DFT results

PdRh2Al3 [P-3m1]; TM (remark: doubtful: the cell and its end members may not have kept one structure); enthalpy of mixing ΔH_mix from the Pm-3m end members RhAl and PdAl: 46.93 meV/atom